LuNiSi3 (Cmmm) | OFR2 | formation energy per atom -0.67 eV/atom
distorted inverse spinel lithium copper vanadate | PBE0 | ε_inf 4.10
AlB2-type magnesium diboride (P6/mmm) | r2SCAN+D3 (remark: without LO-TO splitting) | highest-frequency Γ mode without LO–TO splitting 716 1/cm
Hf2Au (I4/mmm) | revPBE | formation energy per atom -0.43 eV/atom